We ran DFT-HSE06 on an O vacancy defect in ferroelectric orthorhombic HfO$_2$ (in its lowest form at each charge) (remark: not checked against measurements) and found that its change in formation energy at a hydrostatic volume change of -1.5% (charge +2, Fermi level at the valence band top) is 11 meV, its change in formation energy at a hydrostatic volume change of +1.5% (charge +2, Fermi level at the valence band top) is -29 meV, its change in formation energy at -2% biaxial strain in the (001) plane (charge +2, Fermi level at the valence band top) is 134 meV, its change in formation energy at +2% biaxial strain in the (001) plane (charge +2, Fermi level at the valence band top) is -200 meV, its change in formation energy at -1% strain under uniaxial stress along [100] (charge +2, Fermi level at the valence band top) is 15 meV and its change in formation energy at +1% strain under uniaxial stress along [100] (charge +2, Fermi level at the valence band top) is -30 meV.

We ran CCSD(T)//ωB97X-D3(BJ) on the process e⁻ + InCl(OH)$_2$ → InCl(OH) + OH⁻ (dissociative attachment, gas phase) (remark: not checked against measurements) and found that its thermochemical threshold energy at 0 K is 1.81 eV.

We ran ωB97M-V//ωB97X-D3(BJ) on the gas-phase silylation TaI5 + SiH2Cl2 → Ta(SiHCl2)I4 + HI and found that its Eckart tunneling factor at the highest transition state (100 °C) is 1, its Eckart tunneling factor at the highest transition state (200 °C) is 1, its Eckart tunneling factor at the highest transition state (300 °C) is 1 and its Eckart tunneling factor at the highest transition state (400 °C) is 1.

When the reaction [C2H3O2]* + Ru(acac)3 → acac* + [C2H3O2]Ru(acac)2 (Ru(acac)3 = tris(acetylacetonato)ruthenium) at a full inhibitor layer of acetic acid (bound by AcOH + NH2* → C2H3O2* + NH3; 4.3 per nm²) on amorphous Si$_3$N$_4$ film surface with NH$_2$ and NH site densities of 4.3 and 4.3 nm⁻², respectively (1.16 nm² cell) is calculated with r2SCAN+rVV10 (remark: not checked against measurements; from a constrained structure, not a true saddle; its edge-sharing tetrahedra may be unusually reactive; one patch of a glass that a learned potential made; the slab has a lower form), the transition-state energy (relative to the separated reactants) is 3.10 eV.